r²SCAN+rVV10 gives MgAl2Te4 (No. 82) an E(VB) − E(VB−1) of 0.00 eV.
r2SCAN gives tetragonal BaC2 (I4/mmm) an E(VB) − E(VB−1) of 0.82 eV.
r2SCAN gives Ba2Ge (Fm-3m) an E(VB) − E(VB−1) of 0.00 eV.
r2SCAN predicts that NaLi2(NH)(NH2) (No. 6) has an E(VB) − E(VB−1) of 0.97 eV.
r²SCAN+rVV10 gives C4H9NO (No. 14) an E(VB) − E(VB−1) of 0.00 eV.
r2SCAN gives SrTi(PO4)2 (No. 12) an E(VB) − E(VB−1) of 0.09 eV.
r²SCAN+rVV10 gives KCeAgSe3 (No. 11) an E(VB) − E(VB−1) of 0.38 eV.
r2SCAN gives BaGeO2S (No. 63) an E(VB) − E(VB−1) of 0.00 eV.
r²SCAN+rVV10 predicts that CaSb2S4 (No. 5) has an E(VB) − E(VB−1) of 0.47 eV.
r²SCAN+rVV10 gives C16H26B2N2O8 (No. 1) an E(VB) − E(VB−1) of 0.04 eV.
r2SCAN predicts that LiTaSe3 (C2) has an E(VB) − E(VB−1) of 0.01 eV.
r2SCAN predicts that perovskite CdTiO3 (No. 62) has an E(VB) − E(VB−1) of 0.01 eV.
r²SCAN+rVV10 predicts that BaPbSe2 (No. 25) has an E(VB) − E(VB−1) of 0.63 eV.
r²SCAN+rVV10 gives Zn3PBr2F (No. 6) an E(VB) − E(VB−1) of 0.48 eV.
r2SCAN predicts that Y2WO3(SeO3)3 (P-1) has an E(VB) − E(VB−1) of 0.03 eV.
r2SCAN predicts that Ce5Y2O13 (R3m) has an E(VB) − E(VB−1) of 0.08 eV.